Simulation summary

PW6B95-D3(BJ)//ωB97X-D3(BJ) predicts that the gas-phase ligand-exchange reaction Rh(CH₂CHCH₂)(CO)₂ + SiCl(CH₃)₃ → RhCl(CO)₂ + Si(CH₂CHCH₂)(CH₃)₃ (remark: not checked against measurements) has a transition-state enthalpy at 298 K (relative to the separated reactants, singlet path, step 2 of 2) of 111.4 kJ/mol.

r2SCAN+rVV10 predicts that the etch step (*Ge)(*GeH)2Ge• + XeF2(g) → (*Ge)(*GeH)2GeF + XeF(g) (the dangling bond taking F from XeF2) on H-Ge(110) surface with each top Ge atom singly terminated (1.36 nm² cell) (remark: not checked against measurements) has an adsorption energy before reaction (negative if bound) of -0.31 eV.

RPBE//r2SCAN+rVV10 gives the etch step (*O)3SiF + HF(g) → (*O)2SiF2 + *OH (HF breaking the Si-O back bond, with a neighbouring group of the surface as the proton's relay) on low quartz SiO₂(10-10) with 7.6 vicinal silanols per square nanometre (1.31 nm² cell) (remark: not checked against measurements) an adsorption energy before reaction (negative if bound) of -0.29 eV and a reaction energy (from the separated reactants to the product) of -0.10 eV.

HSE predicts that Pt_Al in sapphire (Al₂O₃) (net spin 0 μB at charge +1 and 1 μB at charge 0) (remark: such energies were too low in their lab check) has a vertical emission energy if radiative (electron capture at charge +1) of 2.35 eV, a vertical photoionization energy (electron release from charge 0) of 5.63 eV, a vertical emission energy if radiative (hole capture at charge 0) of 2.49 eV and a vertical photoionization energy (hole release from charge +1) of 5.76 eV.

RPBE predicts that O diffusion along the coincidence interface of Ru(0001) with TiN(001) (matched at 16:11 surface cells, rotated by 4.3°, TiN strained by 3.1% and -0.2%) (remark: the same calculation in r2SCAN missed its lab check; an idealized interface) has a migration barrier of the interstitial O (along [2-1-10]) of 1.38 eV and a migration barrier of the interstitial O (along [01-10]) of 1.38 eV.

PBEsol ΔSCF on r2SCAN geometries gives an O atom (bonded to 3 Al at 1.82 to 1.88 Å; 2.8 Å from the defect's centre; 3.3 Å into the amorphous Al2O3 from the electrode's outer plane) at interstitial O (1.3 Å outside the electrode's outer plane) in a stack of a-Al₂O₃ between two W(110) contacts (6.2 extra O/nm²) (remark: atoms' shifts narrowly missed their lab check; one small model of the interface; the stack has a lower, rebuilt form; the oxide's binding energies are probably too high) a core-level O 1s binding energy (from the Fermi level, calibrated to one measured line) of 531.70 eV.

PBEsol on HSE06 geometries gives the Mg_Si-Mg_Si associate in 4H-SiC (4H polytype, charge 0, spin 2, on the hexagonal site of Si and the quasi-cubic site of Si, about C1 symmetry, nucleus: Si with 4 C at 1.82 to 1.89 Å, 1.82 Å from the atom with the most spin) (remark: a state with opposed spins is lower; the ground state is unsure; the isotropic part lacks core polarization) an isotropic ²⁹Si hyperfine coupling a of 6.23 MHz and an axial ²⁹Si hyperfine coupling b (A∥ = a + 2b) of -0.62 MHz.

DD-PBE0 on HSE06 geometries gives Pd_Ti in rutile TiO₂ (charge -2, spin 1, about D2h symmetry, nucleus: Pd with 6 O at 2.10 to 2.16 Å, part of the defect and with the most spin) (remark: transition-metal guests' couplings missed their lab check; the orbital term is left out, and may be large) an isotropic ¹⁰⁵Pd hyperfine coupling a of 76.2 MHz and an axial ¹⁰⁵Pd hyperfine coupling b (A∥ = a + 2b) of 3.44 MHz.